r2SCAN+rVV10 run on chalcopyrite AlInAs2 finished: magnetic moment = 0.00 μB/atom